DFT results

tetragonal AgTlI2 (space group I4/mcm, tetragonal) (+0.5% biaxial strain in the (001) plane) was studied in GGA-PBEsol, where its strain normal to the (001) plane equals -0.464 %.
tetragonal SrAuSi3 (space group I4mm, tetragonal) (+0.75% biaxial strain in the (001) plane) was studied in GGA-PBEsol, where its strain normal to the (001) plane equals -0.681 %.
tetragonal ordered Zn0.5Hg0.5La2Se4 (space group I-4, tetragonal) (+1% biaxial strain in the (001) plane) was studied in GGA-PBE, where its strain normal to the (001) plane equals -1.015 %.
Within GGA-PBE, tetragonal Cs3CoBr5 (space group I4/mcm, tetragonal) (-2% biaxial strain in the (001) plane) is found to have a strain normal to the (001) plane of 1.943 %.
tetragonal RuIn3 (space group P42/mnm, tetragonal) (+3.6% biaxial strain in the (001) plane) was studied in r²SCAN, where its strain normal to the (001) plane equals -4.073 %.
chalcopyrite AgGaS2 (+1% biaxial strain in the (001) plane) was studied in GGA-PBE, where its strain normal to the (001) plane equals -1.400 %.
Within GGA-PBEsol, InAlN2 (space group I-42d) (+3.6% biaxial strain in the (001) plane) is found to have a strain normal to the (001) plane of -4.797 %.
Within GGA-PBE, tetragonal PtNiCu6 (space group P4/mmm, tetragonal) (+3% biaxial strain in the (001) plane) is found to have a strain normal to the (001) plane of -4.808 %.
Within GGA-PBEsol, alpha-WO3 (space group P4/nmm, tetragonal) (-3% biaxial strain in the (001) plane) is found to have a strain normal to the (001) plane of 3.413 %.
Within GGA-PBEsol, theta-Al2O3 (-4.5% biaxial strain in the (001) plane) is found to have a strain normal to the (001) plane of 3.696 %.
tetragonal NaLi2CuO2 (space group I4mm, tetragonal) (+3% biaxial strain in the (001) plane) was studied in GGA-PBEsol, where its strain normal to the (001) plane equals -2.221 %.
tetragonal Ba2TaIrO6 (space group P4/mmm, tetragonal) (+3% biaxial strain in the (001) plane) was studied in r²SCAN, where its strain normal to the (001) plane equals -1.194 %.
Within GGA-PBEsol, VTaO4 (space group I41md) (+1% biaxial strain in the (001) plane) is found to have a strain normal to the (001) plane of -0.806 %.
Within GGA-PBE, tetragonal ordered Ba0.5Sr0.5HfO3 (space group P4/mmm, tetragonal) (+0.8% biaxial strain in the (001) plane) is found to have a strain normal to the (001) plane of -0.370 %.
tetragonal ordered In0.5Al0.5Sb (space group P-4m2, tetragonal) (+1% biaxial strain in the (001) plane) was studied in GGA-PBEsol, where its strain normal to the (001) plane equals -1.071 %.
Within GGA-PBE, AgInCr2O8 (space group I-4) (+1.6% biaxial strain in the (001) plane) (remark: doubtful) is found to have a strain normal to the (001) plane of -2.287 %.